Calculations on a Zn atom (neighbours O at 1.92, 1.96 and 1.97 Å; H at 1.72 Å; nearest metal In at 3.05 Å; 1.72 Å from the defect) at interstitial H (charge -1; as H on metal; nearest metals Zn at 1.7 Å, In at 1.8 Å, Zn at 3.0 Å, In at 3.2 Å and In at 3.3 Å) in amorphous In-Zn oxide (In:Zn = 2:1) with r2SCAN ΔSCF (remark: not checked against measurements; a learned potential made the glass; usually not the lowest form at this charge; without the cell's charged background, about 0.2 eV higher per unit of positive charge) yield a Zn 2p XPS binding energy shift vs. the mean over Zn atoms in the defect-free film of 0.16 eV.
Calculations on gaseous YHCl2 (name: dichlorohydridoyttrium) with ωB97M-V//ωB97X-D3(BJ) yield a contribution of yttrium 5s atomic orbitals to the molecular orbital holding the excess electron in the relaxed anion of 38 %, a contribution of yttrium 4d atomic orbitals to the molecular orbital holding the excess electron in the relaxed anion of 34 %, a portion of the geometry-optimised anion's extra-electron orbital falling outside the shells occupied in the free atoms of 24 % and an rms radius of the anion orbital holding the extra electron after geometry relaxation of 2.2 angstrom.